Hf3ZrCN3 (No. 221) by r²SCAN → shear modulus 185 GPa, Young's modulus (Y) 452 GPa
Li2IrGe (F-43m) by GGA-PBEsol → shear modulus 45 GPa, Young's modulus (Y) 121 GPa
ZnCoVO4 (No. 74) by r²SCAN+U → shear modulus 65 GPa, Young's modulus (Y) 173 GPa
HfZrC (Imma) by r²SCAN → shear modulus 77 GPa, Young's modulus (Y) 196 GPa
Ag7ZnGa7TcTe4S12 (No. 1) by r²SCAN → shear modulus 18 GPa, Young's modulus (Y) 48 GPa
Zn2NiRe2TeO14 (No. 147) by r²SCAN+rVV10 → shear modulus 37 GPa, Young's modulus (Y) 93 GPa
Hf8CdAl2PbN5 (No. 156) by GGA-PBEsol → shear modulus 82 GPa, Young's modulus (Y) 207 GPa
GeB31P32 (No. 215) by r²SCAN+rVV10 → shear modulus 141 GPa, Young's modulus (Y) 331 GPa
Al2HfO5 (Pbam) by r²SCAN → shear modulus 123 GPa, Young's modulus (Y) 310 GPa
NiPSe (No. 60) by r²SCAN+rVV10 → shear modulus 47 GPa, Young's modulus (Y) 114 GPa
aluminum(III) oxide (No. 148) by r²SCAN → shear modulus 97 GPa, Young's modulus (Y) 249 GPa; vs measured: Al2O3 (R-3c): Young's modulus 379 GPa (FP alumina fibre); Al2O3 (phase not stated): shear modulus 155 GPa (ceramic, 99.9% purity)
Ca2ThB6C6 (No. 55) by GGA-PBEsol → shear modulus 110 GPa, Young's modulus (Y) 271 GPa